| formula | space group | case | theory | remark | relaxation volume (charge -2, Fermi level at the valence band top) [Å³] | relaxation volume (charge -2, Fermi level at the conduction band bottom) [Å³] | slope of the formation energy with tensile biaxial strain in the (001) plane (charge -2, Fermi level at the valence band top) [meV/%] | slope of the formation energy with tensile strain under uniaxial stress along [110] (charge -2, Fermi level at the valence band top, minimum over orientations) [meV/%] | slope of the formation energy with tensile strain under uniaxial stress along [110] (charge -2, Fermi level at the valence band top, maximum over orientations) [meV/%] |
|---|---|---|---|---|---|---|---|---|---|
| diamond-cubic Ge | Fd-3m | In on Ge's site next to interstitial F, in its lowest form at each charge | DD-r2SCAN | the pair may not be bound | 19.4 | 3.9 | -117 | -63 | -51 |